Calculated properties

r²SCAN run on NaK3P2O7 (space group C222_1) finished: effective mass of electrons = 0.53 m_0
r2SCAN+rVV10 run on Ce2LiBr6 (space group C2/m) finished: effective mass of electrons = 27.00 m_0
r²SCAN run on Hf2N2S (space group P-3m1) finished: effective mass of electrons = 0.45 m_0
r²SCAN run on Pb2O3 (lead sesquioxide) (space group R-3) finished: effective mass of electrons = 1.20 m_0
r2SCAN+rVV10 run on La2YAuTe5 (space group Cmc21) finished: effective mass of electrons = 0.48 m_0
r²SCAN run on TcCa3O6 (space group R-3) finished: effective mass of electrons = 3.40 m_0
r²SCAN run on AgAlSe2 (silver aluminum diselenide) (space group R-3m) finished: effective mass of electrons = 0.18 m_0
r²SCAN run on TbLiS2 (space group R-3m) finished: effective mass of electrons = 0.47 m_0
r2SCAN+rVV10 run on CsCrP2Se6S (space group C2) finished: effective mass of electrons = 1.40 m_0
r2SCAN+rVV10 run on Cs2NaLi3As2 (space group Pm) finished: effective mass of electrons = 0.25 m_0
r²SCAN run on ZnHgCs2F6 (space group Fm-3m) finished: effective mass of electrons = 0.46 m_0
r²SCAN run on Ru2TlRb3O8 (space group P-3m1) finished: effective mass of electrons = 4.70 m_0
r²SCAN run on CsReO4 (cesium perrhenate) (space group Pnma) finished: effective mass of electrons = 7.20 m_0
r2SCAN+U run on TlFeBr2F (space group P4/mmm) finished: effective mass of electrons = 0.27 m_0
r²SCAN run on Cr2AcNaO8 (space group I-4m2) finished: effective mass of electrons = 1.50 m_0
r2SCAN+rVV10 run on HfHg3O2F6 (space group R-3m) finished: effective mass of electrons = 0.36 m_0